Calculations on orthorhombic In5PAs4 in #44 with DFT (r2SCAN) yield a distance from P to its farthest first-shell neighbor of 2.585 Å. With DFT (PBEsol), we obtain for Mg5Zr4 in I4/mmm a DOS within ~0.2 eV of EF of 0.740 states/eV per atom, an isotropic shear modulus μ (Hill approximation) of 31.42 GPa, an E_Hill of 80.12 GPa, a C11 of 98.09 GPa, a C12 of 24.84 GPa and a C13 of 52.94 GPa. With PET-OMat-S (machine-learned potential), we obtain for Fe3Ni5 in R-3m (+1.6% biaxial strain in the (0001) plane) a cell volume per atom of 11 Å3/atom. Calculations on monoclinic TaWMo2S8 in #8 (-1.2% biaxial strain in the (100) plane) with r2SCAN+D3(BJ) yield a cell volume per atom of 18 Å3/atom. With DFT-LDA, we obtain for Ca2V3O8 in C2/m (+0.75% biaxial strain in the (001) plane) a DOS within ~0.4 eV of EF of 0.428 states/eV per atom, a spin polarisation in the vicinity of the Fermi level of 95.13 % and a maximum site-projected spin moment of 1.087 μ_B. Calculations on rhombohedral LiCr2IO6 in #146 with DFT (r2SCAN) yield a cell volume per atom of 11 Å3/atom. With rVV10, we obtain for monoclinic C2H3AuClN in #11 (at 1 GPa) (remark: without LO-TO splitting) a highest optical phonon frequency at Γ of 3029 1/cm. With DSH, we obtain for rhombohedral perovskite KNbO3 (+0.75% shear strain between [11-20] and [1-100]) a calculated minimum vertical band gap of 5.991 eV.